DFT results

Mo1 O12 Re3 [No. 107] (at 6 GPa) was studied in DFT (PBEsol), where its average volume per atom equals 12.9 A^3/atom. C4 Ta3 Zr1 [No. 12] (+1% biaxial strain in the (001) plane) was studied in DFT (PBEsol), where its average volume per atom equals 11.5 A^3/atom.